We ran r2SCAN meta-GGA on the 7 O atoms (those within 4 Å of the defect) at an O vacancy (charge 0; the missing O was bonded to 2 In and 1 Zn; nearest metals In at 2.1 Å, In at 2.2 Å, Zn at 2.5 Å, Zn at 2.8 Å and Zn at 3.6 Å) in low-density non-crystalline InGaZnO$_4$ (mass density 4.75 g/cm³) (remark: not checked against measurements; a learned potential made the glass) and found that its average initial-state O 1s BE shift vs. the same atoms in the defect-free cell is 0.02 eV.